We ran a collision-limit estimate on ωB97M(2)//PBE0-D3(BJ) on the gas-phase reaction PMe2(hmds) → PMe2 + hmds (hmds: bis(trimethylsilyl)amido) (remark: not checked against measurements) and found that its log10 of an upper bound on the high-pressure rate constant in s⁻¹ (200 °C) is -17.3, its log10 of an upper bound on the high-pressure rate constant in s⁻¹ (300 °C) is -10.7 and its log10 of an upper bound on the high-pressure rate constant in s⁻¹ (400 °C) is -6.0.

When the gas-phase reaction Hf(CH3O)(MeCp)2(CH3) + Si(OH)(NH2)3 → Hf(OSi(NH2)3)(CH3O)(MeCp)2 + CH4 (second reactant: a molecular model of a silanol on nitride; surface modeled: silicon nitride) is calculated with ωB97X-D3(BJ), the Hf-C distance (reacting bond in the first reactant) is 2.27 Å, the Hf-C Mayer bond order (reacting bond in the first reactant) is 1.07, the Hirshfeld charge on the Hf in the first reactant is 0.56 e, the H-O distance (reacting bond in the second reactant) is 0.96 Å and the H-O Mayer bond order (reacting bond in the second reactant) is 0.94.

When a free-standing rock-salt (Fm-3m) ZnO(100) slab with 4 cation layers (clean surface) is calculated with r2SCAN+rVV10 (remark: not checked against measurements; the k-mesh can miss a band edge), the electron affinity (from the bulk band edge, mean of both faces) is 3.73 eV.

We ran harmonic transition-state theory on r2SCAN+rVV10//rev-vdW-DF2 on RhCl3* → RhCl2* + Cl* on Rh(111) (remark: the same calculation in rev-vdW-DF2 missed its lab check on barriers; it probably has a faster way to split; the saddle is mainly another motion than the bond's breaking; the slab's lower magnetic state isn't used) and found that its log10 of the forward rate constant in s⁻¹ (200 °C) is 8.5, its log10 of the forward rate constant in s⁻¹ (300 °C) is 9.1, its log10 of the forward rate constant in s⁻¹ (400 °C) is 9.4, its log10 of the backward rate constant in s⁻¹ (300 °C, per site at unit coverages) is 6.1 and its log10 of the reaction probability per collision from the gas (300 °C) is 0.0.